With ωB97M-V/SMD//B3LYP-D4, we obtain for the aqueous reaction of HF with B(OH)2-OSi(OH)3 (a model cluster for borosilicate glass) that breaks the B–O bond (1 further explicit water, etchant at 1 mol/L, associative path) (remark: this method missed its lab check; in ωB97M-V/SMD it lies below a neighboring minimum, so is no barrier from that side) a Gibbs energy of the fourth transition state relative to the separated reactants (B-O breaks, 25 °C) of 38.4 kJ/mol.

Calculations on the aqueous cleavage of the Ta-O bond of TaO(OH)2-OTaO(OH)2 (a cluster model of Ta2O5) by HO2⁻ (keeping its O-O bond) (3 further explicit waters, etchant at 1 mol/L, a path on which the metal first binds the new group) with ωB97M-V/C-PCM//B3LYP-D4 (remark: this method missed its lab check; includes the metal's uptake of water; the metal may hold too few waters; forms with a further bridge, which can be much lower, were left out) yield a Gibbs energy of the fourth transition state relative to the separated reactants (2 H transfers, 25 °C) of -153.2 kJ/mol, a Gibbs energy of the fourth intermediate relative to the separated reactants (with the bond whole and a new group other than water on the metal, 25 °C) of -211.8 kJ/mol and a Gibbs energy of the product complex relative to the separated reactants (25 °C) of -177.7 kJ/mol.

Calculations on the H2O2-induced oxidation in water of the In–As linkage in an In(OH)2(H2O)–AsH2 cluster representing InAs (no further explicit waters, etchant at 1 mol/L, multistep oxidation) with LC-ωPBE-D3(BJ)/SMD//B3LYP-D4 (remark: this method missed its lab check; includes the metal's uptake of water; the metal may hold too few waters) yield a Gibbs energy of the fourth transition state relative to the separated reactants (In-As breaks, 25 °C) of -239.9 kJ/mol and a Gibbs energy of the product complex relative to the separated reactants (25 °C) of -261.2 kJ/mol.

Calculations on HF attack on a SiF3-N(CH3)SiH3 cluster representing SiCN with Si–N bond rupture in aqueous medium (3 further explicit waters, etchant at 1 mol/L, associative path) with ωB97M-V/C-PCM//B3LYP-D4 (remark: this method missed its lab check) yield a Gibbs energy of the fourth transition state relative to the separated reactants (Si-N breaks and H transfer, 25 °C) of 8.8 kJ/mol and a Gibbs energy of the product complex relative to the separated reactants (25 °C) of -74.9 kJ/mol.

Calculations on the cleavage of the Si–N bond by aqueous HF2⁻ in the SiF3-NHCH3 cluster model of SiCN (3 further explicit waters, etchant at 1 mol/L, associative path) with r2SCAN-D4/SMD//B3LYP-D4 (remark: this method missed its lab check) yield a Gibbs energy of the fourth transition state relative to the separated reactants (Si-N breaks, 25 °C) of -58.8 kJ/mol and a Gibbs energy of the product complex relative to the separated reactants (25 °C) of -116.8 kJ/mol.